Computed values

| crystal | symmetry | system | method | remark | result |
|---|---|---|---|---|---|
| trigonal AuCu2Sn3(10-10) | P-3m1 | 10.9 Å slab | r2SCAN meta-GGA | - | work function Φ 4.5 eV |
| orthorhombic Ca2AgZn3Sn4 | C222 | bismuth-for-tin substitution (Bi_Sn) (site 3 of 3), 1 out of 12 | GGA-PBEsol | - | unit cell dimension a 6.369 Å; unit-cell parameter b 6.362 Å; c-axis lattice parameter 11.49 Å; ⟨dNN⟩ (dopant site, 5-fold coordination) 2.847 Å; volumetric strain based on volume per atom 1.070 % |
| orthorhombic Ti3Pt2PdZn2Al | Amm2 | manganese-for-titanium substitution (Mn_Ti) (site 1 of 2), Mn doping level: 11.1% | r2SCAN meta-GGA | - | spin polarisation of the electronic states near the Fermi level 0.18 %; net spin magnetic moment per cell 0.512 μB; maximum local spin moment 4.053 μB |
| scheelite-type calcium molybdate | - | gallium-for-molybdenum substitution (Ga_Mo), 1 out of 4 | r2SCAN meta-GGA | - | substitution energy E_sub 8.2 eV |
| RuPdO4 | - | (010) film, about 10 Å thick ({110} on the underlying tetragonal axes), with C for the outermost O | r2SCAN meta-GGA | - | near-Fermi-level density of states (DOS, window half-width ≈ 0.2 eV) 0.494 states/eV per atom |
| argutite (germanium dioxide) | - | niobium-for-germanium substitution (Nb_Ge), 1 out of 16 | r2SCAN meta-GGA | doubtful | maximum local spin moment 0.543 μB |
| monoclinic K4Pt2TeSe3 | Cm | - | HSE06 hybrid DFT | - | calculated E_gap 1.9 eV |
| triclinic Cu2C3S3 | P-1 | - | r²SCAN-L | - | near-Fermi-level density of states (DOS, window half-width ≈ 0.4 eV) 0.224 states/eV per atom |
| tetragonal PbC4O4 (lead squarate) | I4_1/amd | neutral vacancy on the carbon sublattice (V_C) (3-fold site), 36-site supercell, all Δμ = 0 relative to the elemental phases | DFT-LDA | doubtful: it includes the strain energy of another functional's geometry | E_f 1.6 eV |
| trigonal ScIn2N3 | P-3m1 | - | GGA-PBEsol | - | heat of formation -0.6 eV/atom |
| orthorhombic Cu2HgGeS2Te2 | Fmm2 | - | DFT-LDA | doubtful: it includes the strain energy of another functional's geometry | heat of formation -0.1 eV/atom |
| trigonal BaFeO6I | P312 | neutral vacancy on the oxygen sublattice (V_O), 27-atom supercell | r2SCAN meta-GGA | not the ground state | calculated widest DOS gap near the Fermi level EF 1.145 eV; calculated occupied-unoccupied gap 1.145 eV |
| Mg2In9Bi | P4/mmm | - | r2SCAN meta-GGA | doubtful: the k-mesh, or the interpolation on it, may be too coarse | unit cell dimension a 4.740 Å; c-axis lattice parameter 13.73 Å |
| hexagonal Hf6Sb2As | P-62m | - | GGA-PBEsol | - | minimum optical phonon frequency ω_min at the Γ point (imaginary modes negative) -32.44 cm⁻¹ |
| orthorhombic MgCdSSe | Pmc2_1 | - | r2SCAN meta-GGA | - | unit cell dimension a 4.199 Å; unit-cell parameter b 7.227 Å; c-axis lattice parameter 6.776 Å |
| hexagonal ZrPdAg | P6_3/mmc | - | EAM (force field) | - | V/N 19 A^3/atom |
| orthorhombic Ta3Ir5 | Pbam | - | BEEF-vdW | - | near-Fermi-level density of states (DOS, window half-width ≈ 0.4 eV) 0.682 states/eV per atom |
| trigonal Li2UN2 | P-3m1 | - | GGA-PBEsol | - | unit cell dimension a 3.448 Å; c-axis lattice parameter 5.480 Å; ρ_calc 8.236 g/cm³; mean distance to the closest neighbouring atom 2.147 Å; minimum distance between any two atoms 2.100 Å |
| monoclinic Ba2InPbP(010) | P2_1/m | 4.7 Å slab | r2SCAN meta-GGA | - | calculated E_gap 0.5 eV |
| tetragonal NiSn4(100) | P4/nbm | 12.5 Å slab | N12 | - | near-Fermi-level density of states (DOS, window half-width ≈ 0.2 eV) 0.537 states/eV per atom |
| monoclinic Ta3W2Mo | Pm | neutral vacancy on the tantalum sublattice (V_Ta) (next to 5 Ta and 3 W), 36-site supercell, all Δμ = 0 relative to the elemental phases | MS0 | doubtful: it includes the strain energy of another functional's geometry | E_f 4.0 eV |
| orthorhombic SrIr2B2 | Fddd | neutral vacancy on the strontium sublattice (V_Sr), 30-site supercell, all Δμ = 0 relative to the elemental phases | PET-OMat-S (machine-learned potential) | - | E_f 2.8 eV |
| monoclinic FeCo4Pd3Pt3Cu | Pm | - | r²SCAN+rVV10 | - | calculated E_gap 0.0 eV |
| tetragonal ZnMnAsO | P4mm | - | GGA-PBEsol | - | maximum local spin moment 3.526 μB |